{"compound": "Mg2BN2Cl", "space_group": "Pbca, orthorhombic", "method": "DFT (r2SCAN)", "average Mg Bader charge [e]": 1.73, "average B Bader charge [e]": 2.19, "average N Bader charge [e]": -2.37, "average Cl Bader charge [e]": -0.91}
{"compound": "Ba2SiSe4", "space_group": "P21/m", "method": "r²SCAN+rVV10", "electron effective mass along b [m0]": 0.51, "me* (25° from [001]) [m0]": 0.52, "CB effective mass me* at 25° from the a* direction [m0]": 2.5}